Crystal	Case	Theory	Remark	Et − EV (+1/-1, m-HfO₂) [eV]
H_i near the m-HfO₂(001)/a-SiO₂ interface	1.5 Å into the amorphous SiO2 from interface 1, bonded to 1 O at charge +1, bonded to 1 Hf + 1 Si at charge -1	HISS	one site in one model; the same calculation in HSE06 missed its lab check	4.66